[PBEsol ΔSCF on r2SCAN+rVV10 geometries] pristine rhodium (111) substrate, surface Rh atom (bonded to 9 Rh, and to O of the adsorbate; 0.1 Å above the adsorbate-free surface's top heavy atom; one of 3 alike) beside intact adsorbed Ti(OMe)4, θ = 1.01 nm⁻² (remark: its lab check passed, but had no case like this): Rh 3d5/2 core-level binding energy (CLBE, Fermi-level reference, aligned to one measured peak) = 307.11 eV, binding energy offset of the rhodium 3d5/2 photoemission peak from the substrate's own peak = -0.11 eV